Computed values

Na substituting for Li in LiNbO2 (P63/mmc) (1 in 8) was studied in GGA-PBEsol, where its substitution energy equals 1.05 eV.
Within r2SCAN+D4, a tellurium dopant on a selenium site (Te<sub>Se</sub>) in Cd<sub>3</sub>S<sub>2</sub>Se (Fdd2) (1 in 4) is found to have a substitution energy of 0.56 eV.
Within r²SCAN, Te substituting for Se (next to 3 Ba and 3 La) in BaLa2Se3 (P-3m1) (1 in 12) is found to have a substitution energy of 0.86 eV.
Within PET-OMAD-S (machine-learned potential), a bismuth dopant on a tellurium site (Bi<sub>Te</sub>) in CuZn<sub>2</sub>GaTe<sub>4</sub> (I-42m) (1 in 16) is found to have a substitution energy of 1.38 eV.
A gallium dopant on an aluminum site (Ga<sub>Al</sub>) (next to 11 Al and 1 Ge) in Al<sub>8</sub>Ge (I4/mmm) (1 in 24) was studied in GGA-PBEsol, where its substitution energy equals 0.05 eV.
A barium dopant on an yttrium site (Ba<sub>Y</sub>) in KYSiS<sub>4</sub> (P2<sub>1</sub>) (1 in 4) was studied in GGA-PBEsol, where its substitution energy equals 2.04 eV.
A carbon dopant on a boron site (C<sub>B</sub>) in Ta<sub>2</sub>CrB<sub>2</sub> (P4/mbm) (1 in 12) was studied in SevenNet-l3i5 (machine-learned potential), where its substitution energy equals 1.51 eV.
Within SOGGA, a titanium dopant on a hafnium site (Ti<sub>Hf</sub>) (site 2 of 2) in Hf<sub>2</sub>Pt<sub>3</sub>Ni<sub>3</sub> (P6<sub>3</sub>/mmc) (1 in 12) is found to have a substitution energy of 0.59 eV.
Within r2SCAN+SOC, a strontium dopant on a barium site (Sr<sub>Ba</sub>) in Ba<sub>2</sub>Pt<sub>3</sub>ZnSi<sub>4</sub> (C222) (1 in 6) (remark: doubtful: it includes the strain energy of another functional's geometry) is found to have a substitution energy of -0.46 eV.
A bismuth dopant on an antimony site (Bi<sub>Sb</sub>) (4-fold site) in BaPd<sub>2</sub>Sb<sub>2</sub> (P4/nmm) (1 in 12) was studied in PET-OMat-S (machine-learned potential), where its substitution energy equals 0.37 eV.
Within PET-OMat-S (machine-learned potential), an iridium dopant on a rhodium site (Ir<sub>Rh</sub>) (site 2 of 2) in SrRh<sub>2</sub>P<sub>2</sub> (P3<sub>2</sub>21) (1 in 12) is found to have a substitution energy of 0.15 eV.
An indium dopant on a zinc site (In<sub>Zn</sub>) (next to 5 Ir, 1 Sr and 4 Zn) in SrIr<sub>5</sub>Zn<sub>7</sub> (C2) (1 in 14) was studied in HSE (remark: doubtful: it includes the strain energy of another functional's geometry), where its substitution energy equals 0.16 eV.